Computed values

the tin zirconium fluoride Sn2ZrF8 in C2/m was studied in rev-vdW-DF2, where its hole conductivity effective mass (directional harmonic mean) equals 1.144 m₀. Within r2SCAN, As replacing S (As_S) (site 1 of 3) in hexagonal Ga2S3 (1 in 18) is found to have a substitution energy E_sub of 1.95 eV.